Simulation summary

r²SCAN run on Ir17 Mg36 Mo1 in #123 finished: rigidity modulus = 52 GPa, elastic modulus = 128 GPa
r²SCAN run on ordered Hf2.5Zr1.5N in #72 (remark: the magnetic order is undecided) finished: site magnetic moment (max.) = 0.02 Bohr magnetons, Js = 0.02 T, unsigned degree of spin polarisation at EF = 1 %
r²SCAN run on B20 RuGe finished: mass per unit volume = 10.09 g cm⁻³, energy relative to the most stable decomposition products = 7 meV/atom, cohesive energy Ec = 5.35 eV per atom
B3LYP run on In7 P8 S8 Sc1 Zn8 in #160 finished: volume = 24 Å3/atom